Calculated properties

PET-MAD-S 1.6 (machine-learned potential) gives a lanthanum-for-barium substitution (LaBa) (11-fold site) in InSrBa2 (P1, no. 1) (1 in 16) a substitution energy of 0.21 eV.

SevenNet-0 (machine-learned potential) gives a neutral O interstitial in Mg14SiSb (P-6m2) (32-atom cell, from the pure elements) a defect formation energy of -4.42 eV.